dissociative attachment process e + CFI → F⁻ + CI in the gas phase by CCSD(T)//ωB97X-D3(BJ) (remark: not checked against measurements) -> thermochemical threshold energy at 0 K 1.52 eV